DFT results

transition-state theory on optB88-vdW//r2SCAN+rVV10 run on amorphous SiO2 surface bearing 4.1 OH groups per nm², reaction O-H* + AlMe2(OiPr) → O-AlMe2* + iPrOH (AlMe2(OiPr) = isopropoxodimethylaluminium) at a full inhibitor layer of acetic acid (bound by AcOH + OH* → C2H3O2* + H2O; 3.4 per nm²), 1.45 nm² cell, gas at 10 Pa (remark: not checked against measurements; one patch of a glass that a learned potential made; the slab has a lower form; with estimated vibrations) finished: lg(r_net / s⁻¹) per site, competing pathways excluded, T = 150 °C = 2.0, lg(r_net / s⁻¹) per site, competing pathways excluded, T = 250 °C = 1.8, lg(r_net / s⁻¹) per site, competing pathways excluded, T = 350 °C = 1.0